| formula | space group | case | theory | remark | result | experimental value |
|---|---|---|---|---|---|---|
| Bi4NO4Cl | C2/m | - | PBEsol | - | density 8.994 g/cm³; mean nearest-neighbour distance 2.297 angstrom; length of lattice vector a 11.67 angstrom; b 3.580 angstrom; lattice parameter c 8.481 angstrom; angle β between the conventional lattice vectors a and c 98.51 deg | - |
| Zr2CdP2 | P4mm | at 10 GPa | PET-OMat-S (machine-learned potential) | - | volume 22 Å^3/atom | - |
| PtOTe | P3m1 | - | rVV10 | - | incompressibility 98 GPa | - |
| ordered Sn1.5Ge1.5N4 | R3 | - | PBEsol | - | calculated band gap 0.7 eV | - |
| Ni-Al compound NiAl | Pmmn | fixed NiSi cell | PBE | - | mean nearest-neighbour distance 2.323 angstrom; Al-site bond length averaged over the 10 nearest neighbours 2.507 angstrom | - |
| PbMgSSe | P-6m2 | - | PBE+D3(BJ) | - | volume 32 Å^3/atom | - |
| WMo | Ama2 | +3.6% biaxial strain in the (010) plane | MS2 | - | DOS near EF (about ±0.2 eV) 0.499 states/eV per atom | - |
| iron tin carbide (Fe6Sn4C) | P63/mmc | - | PBE | - | net magnetization 0.0 Bohr magnetons per atom | - |
| Cu-Ni compound CuNi7 | Fm-3m | - | MACE-MPA-0 (machine-learned potential) | - | incompressibility 200 GPa | - |
| Ru-Co-Ni compound Ru5Co4Ni | P4/mmm | fixed Fe5Co4Ni cell | PBE | - | DOS near EF (about ±0.2 eV) 1.463 states/eV per atom; spin polarisation of the electronic states near the Fermi level -47.58 %; maximum spin magnetic moment on a single atom 1.183 μ_B | - |
| InY2AlN4 | P-4m2 | - | MACE-MPA-0 (machine-learned potential) | - | G_Hill 53.17 GPa; aggregate Young's modulus Y (VRH) 139.9 GPa; elastic stiffness constant C11 226.8 GPa; elastic stiffness constant C12 125.4 GPa; elastic stiffness constant C13 83.79 GPa; elastic stiffness constant C33 146.9 GPa | - |
| rock-salt SrS | Fm-3m | +3% uniaxial strain along [001], other dimensions held | WC | without LO-TO splitting | highest phonon wavenumber at q = 0 (without LO–TO splitting) 195 1/cm | unstrained SrS (Fm-3m): zone-centre TO phonon = 185 cm⁻¹ |